[TASK] silicon dangling bond with two Si neighbors and one O neighbor, near the interface between Si(001) and SiO2, z = 1.3 Å into Si, with z = 0 at interface 1 (remark: one site in one model; the same calculation in HSE06 failed its lab check): energy of the 0/-1 charge transition level above the valence-band maximum of silicon = 1.00 eV
[HISS] oxygen vacancy with added hydrogen near the interface between Si4O5N2 and (001) silicon, in the amorphous Si4O5N2, 0.3 Å away from interface 1 (remark: one site in one model; the same calculation in HSE06 missed its lab check): energy of the +1/0 charge transition level above the valence-band maximum of silicon = 0.86 eV